First-principles data

* LuScH4F2 (I4/mmm): r²SCAN electron effective mass m* 0.85 m0
* Cs3SO4H (P-43m), +1% uniaxial strain along [111]: HSE electron effective mass m* 0.54 m0
* ZrTeSe4 (C2/m): rev-vdW-DF2 electron effective mass m* 0.12 m0
* MgGe2Sn2O5 (Cm): GGA-PBEsol (remark: doubtful: the cell's symmetry or starting geometry may have kept it from a lower structure) electron effective mass m* 0.47 m0